Pb6Sb2AsI3 (No. 12) was studied in r2SCAN+rVV10, where its occupied I 5p band centre relative to EF equals -3.64 eV.

BaTaSbS6 (No. 149) was studied in r2SCAN+rVV10, where its principal EFG component Vzz at the S site equals 10.3 ×10²¹ V/m², its electric field gradient asymmetry η at the sulfur nucleus equals 0.32, its unsigned quadrupole coupling constant (QCC) of S equals 17.3 MHz and its highest S NQR frequency equals 8.78 MHz.